[HSE06 on r2SCAN geometries] low-density a-InGaZnO4 model with ρ = 5.53 g·cm⁻³, O atom (bonded to 3 Ga; 3.29 Å from the defect) at an O vacancy holding one H (charge +1; as H on metal; the missing O was bonded to 1 Ga and 2 Zn; nearest metals Zn at 2.1 Å, Ga at 2.2 Å, Zn at 2.5 Å, Zn at 3.3 Å and Ga at 3.8 Å) (remark: such values missed their lab check; a learned potential made the glass; includes a lasting rearrangement of the glass): quadrupole coupling C_Q of ¹⁷O = 4.45 MHz